Simulation summary

Crystal, Case, Theory, Remark, "Orientationally averaged static dielectric constant, clamped cell", Static dielectric constant along the long a axis at fixed strain, "low-frequency dielectric constant along [010], clamped cell", "εc at fixed strain (static, polar axis)"
polar orthorhombic (Pca21) Hf0.5Zr0.5O2 with Na on 6.25% of the cation sites and compensating vacancies on 4.69% of the O sites, "zero external stress, random alloy modelled by one Hf15Zr15Na2O61 SQS", DFT-r2SCAN, linear only in small fields, 27.0, 21.7, 24.5, 34.8